Formula; Symmetry; Case; Functional; Lattice constant a [angstrom]; c [angstrom]; Average of the 4 shortest interatomic distances from the doping site [angstrom]; Atomic volume change ΔΩ/Ω0 [%]
InGaZnO4; R3m; Nb substituting for Zn, 1 in 4; r²SCAN; 3.343; 26.10; 2.062; 3.328